Computed values

Cu2YLa [Amm2, #38]; r²SCAN+SOC; volume 23.3 Å³/atom